formula & symmetry & case & functional & remark & result \\
\hline
R-3m RbLaS2(0001) on P63/mmc WSe2(0001) & - & - & r2SCAN+rVV10 with HSE06 band edges & - & band offset VBM(RbLaS$_{2}$) − VBM(WSe$_{2}$) 0.729 eV; band offset CBM(RbLaS$_{2}$) − CBM(WSe$_{2}$) 2.74 eV \\
film of Ta$_{2}$Ni(211) on KCl(100) & - & - & r2SCAN+rVV10 & this method failed a lab check: work of separation & ideal work of separation 0.609 J/m^2 \\
film of WSi$_{2}$(001) on GaP(110) & - & - & r2SCAN+rVV10 & this method failed a lab check: work of separation & ideal work of separation 1.85 J/m^2 \\
Fm-3m Al(100) on Fm-3m KF(100), fit 2 & - & - & r2SCAN+rVV10 & - & shortest interfacial contact distance 1.81 angstrom; interface dipole potential 2.29 eV \\
Hf$_{3}$Ta$_{2}$Ge$_{3}$ & P6$_{3}$/mcm & (11-22) face & r2SCAN+rVV10 & - & vacuum work function 4.05 eV \\
film of Pd$_{20}$Te$_{7}$(01-12) on SrF$_{2}$(110) & - & - & r2SCAN+rVV10 & this method failed a lab check: work of separation & ideal work of separation 0.499 J/m^2 \\
Sb(0001) on top of CaSnO$_{3}$(001) & - & - & r2SCAN+rVV10 & - & equilibrium interfacial distance d$_{0}$ 2.09 angstrom \\
film of Li(100) on RuSi(100) & - & - & r2SCAN+rVV10 & - & shortest interfacial contact distance 2.43 angstrom; interface dipole potential -1.60 eV \\